Calculated properties

[PBE] orthorhombic CeSmAl2O6 in Pmc2_1: crystal density = 6.72 g/cm3, energy above the convex hull of competing phases = 10 meV atom⁻¹
[r²SCAN] orthorhombic LiPd in Cmmm: crystal density = 6.83 g/cm3, energy above the convex hull of competing phases = 21 meV atom⁻¹, cohesive energy per atom = 3.23 eV per atom, density of states at the Fermi level = 0.27 per eV per atom
[r2SCAN+U+rVV10] monoclinic RbFeCl3 in C2/c: crystal density = 3.26 g/cm3, energy above the convex hull of competing phases = -18 meV atom⁻¹
[r²SCAN] hexagonal Mo3S4 in P6_3/m, nonmagnetic calculation: crystal density = 5.36 g/cm3, cohesive energy per atom = 4.83 eV per atom, density of states at the Fermi level = 0.69 per eV per atom [experiment: Mo3S4 (R-3): density = 5.2 g/cm³ (X-ray density from lattice parameters)]
[HSE06] K2BaAs2 in I4/mmm: crystal density = 3.70 g/cm3
[r²SCAN] orthorhombic SrPdSn in Pnma: crystal density = 6.98 g/cm3, cohesive energy per atom = 3.84 eV per atom, density of states at the Fermi level = 0.38 per eV per atom
[r²SCAN] orthorhombic LiBePO4 (lithium beryllium phosphate) in Pna2_1: crystal density = 2.68 g/cm3, energy above the convex hull of competing phases = 9 meV atom⁻¹, cohesive energy per atom = 5.57 eV per atom
[PBE] ZrNb2B4 in Immm: crystal density = 6.94 g/cm3, energy above the convex hull of competing phases = 21 meV atom⁻¹, cohesive energy per atom = 7.33 eV per atom, density of states at the Fermi level = 0.16 per eV per atom
[r²SCAN] hexagonal AcAu2 in P6/mmm: crystal density = 13.06 g/cm3, energy above the convex hull of competing phases = -64 meV atom⁻¹, cohesive energy per atom = 4.38 eV per atom, density of states at the Fermi level = 0.57 per eV per atom
[r2SCAN+rVV10] orthorhombic Au2ICl in Amm2: crystal density = 7.89 g/cm3, cohesive energy per atom = 2.70 eV per atom
[r²SCAN] MnCrSe2Br in Pnma: crystal density = 5.05 g/cm3, energy above the convex hull of competing phases = 44 meV atom⁻¹, cohesive energy per atom = 3.58 eV per atom
[r²SCAN] trigonal CoCuSb2 in P-3m1: crystal density = 8.52 g/cm3, energy above the convex hull of competing phases = 91 meV atom⁻¹, cohesive energy per atom = 3.43 eV per atom, density of states at the Fermi level = 0.64 per eV per atom
[r2SCAN+U] orthorhombic CsFePdF6 in Imma: crystal density = 4.49 g/cm3, energy above the convex hull of competing phases = -5 meV atom⁻¹ [experiment: CsFePdF6 (cubic, Fd-3m): density = 4.51 g/cm³ (X-ray)]
[PBE+U] monoclinic CoMnF6 in C2: crystal density = 3.54 g/cm3
[r2SCAN+rVV10] orthorhombic AgBaLaTe3 in Cmcm: crystal density = 6.22 g/cm3, energy above the convex hull of competing phases = -35 meV atom⁻¹, cohesive energy per atom = 4.42 eV per atom
[r²SCAN] monoclinic CoTa6C3S6 in C2/m: crystal density = 9.50 g/cm3, cohesive energy per atom = 6.80 eV per atom, density of states at the Fermi level = 0.26 per eV per atom
[r2SCAN+U] FeTaO4 in I41md: crystal density = 7.47 g/cm3, energy above the convex hull of competing phases = 18 meV atom⁻¹
[PBE] monoclinic CsBSe3 in P2_1/c: crystal density = 4.05 g/cm3, energy above the convex hull of competing phases = -4 meV atom⁻¹, cohesive energy per atom = 3.55 eV per atom
[r²SCAN] orthorhombic TlOF (thallium oxyfluoride) in Pbcm: crystal density = 9.49 g/cm3, cohesive energy per atom = 3.28 eV per atom [experiment: TlOF (cubic, I213): density = 9.9 g/cm³]
[r2SCAN+D3] hexagonal LaAl3C3 in P6_3/mmc: crystal density = 4.56 g/cm3, energy above the convex hull of competing phases = 25 meV atom⁻¹, density of states at the Fermi level = 0.062 per eV per atom
[r2SCAN+U] orthorhombic Co2OCl2 in Fddd: crystal density = 4.13 g/cm3, energy above the convex hull of competing phases = 93 meV atom⁻¹
[r²SCAN] monoclinic UCuSb2 in P2_1/m: crystal density = 9.67 g/cm3, energy above the convex hull of competing phases = 0 meV atom⁻¹, cohesive energy per atom = 4.08 eV per atom, density of states at the Fermi level = 0.41 per eV per atom
[PBE] orthorhombic RbCuZrS3 in Cmcm: crystal density = 4.01 g/cm3, energy above the convex hull of competing phases = -98 meV atom⁻¹, cohesive energy per atom = 4.57 eV per atom
[r²SCAN] alpha-sodium ferrite: crystal density = 4.37 g/cm3, cohesive energy per atom = 4.60 eV per atom [experiment: NaFeO2 (phase not stated): density = 4.05 g/cm³]
[r²SCAN] triclinic Na3MgHP2O8 in P-1: crystal density = 2.92 g/cm3, energy above the convex hull of competing phases = -20 meV atom⁻¹, cohesive energy per atom = 4.88 eV per atom
[r²SCAN] rhombohedral CoNi4Al8 in R-3m: crystal density = 4.70 g/cm3, energy above the convex hull of competing phases = 75 meV atom⁻¹, cohesive energy per atom = 4.52 eV per atom, density of states at the Fermi level = 0.40 per eV per atom
[r²SCAN] Ti2GaC MAX phase: crystal density = 5.38 g/cm3, energy above the convex hull of competing phases = -25 meV atom⁻¹, density of states at the Fermi level = 0.33 per eV per atom
[r2SCAN+rVV10] monoclinic In2ZrI6 in P2_1/c: crystal density = 5.12 g/cm3, energy above the convex hull of competing phases = -22 meV atom⁻¹, cohesive energy per atom = 3.06 eV per atom
[r²SCAN] NbO-type molybdenum mononitride: crystal density = 7.98 g/cm3, cohesive energy per atom = 5.65 eV per atom, density of states at the Fermi level = 0.384 per eV per atom [experiment: MoN (hexagonal): density = 9.2 g/cm³ (298 K)]
[r2SCAN+U] Fe2O(AsO4) in C2/c: crystal density = 4.59 g/cm3, energy above the convex hull of competing phases = 29 meV atom⁻¹
[r²SCAN] URuSi in Pnma: crystal density = 11.50 g/cm3, energy above the convex hull of competing phases = 20 meV atom⁻¹, cohesive energy per atom = 6.15 eV per atom, density of states at the Fermi level = 0.78 per eV per atom
[r2SCAN+U] monoclinic SrMnO3 (strontium manganite) in C2/c: crystal density = 5.07 g/cm3, energy above the convex hull of competing phases = 45 meV atom⁻¹